Simulation summary

Calculations on Cu4Ag5 (I4mm) with r2SCAN yield a unit-cell edge length a of 2.835 Å and a c of 32.94 Å.
With r2SCAN+rVV10, we obtain for a bismuth-on-molybdenum substitution (BiMo) (site 4 of 4) in Mo2S3Te (Pmm2) (1 in 8) a unit-cell edge length a of 3.378 Å, a b-axis length of 12.86 Å, a c of 5.830 Å, an average distance from the dopant site to its 6 nearest neighbors of 2.645 Å and an atomic volume change ΔΩ/Ω_0 of 5.115 %.